Within GGA-PBEsol, BaTiGa4 (P6/mmm, No. 191) is found to have an electronic DOS in a window of about ±0.2 eV centered on the Fermi energy of 0.886 states/eV per atom and a largest local magnetic moment (spin contribution) of 0.499 μ_B.
Within r²SCAN, Ti2ZrMoC4 (C2/m, No. 12) ((001)-plane biaxial strain: -1.5%) is found to have an electronic DOS in a window of about ±0.2 eV centered on the Fermi energy of 0.324 states/eV per atom, a strain energy of 9.724 meV/atom and a mean in-plane stress (negative in compression) of -9.611 GPa.
Within GGA-PBE, HoFe6Sn4Ge2 (P6/mmm) is found to have a unit-cell parameter a of 5.290 Å and a c lattice constant of 8.730 Å.
Within GGA-PBE, a sheet of WTe2 (+0.5% biaxial strain in its plane) is found to have a VBM depth below vacuum of 4.67 eV.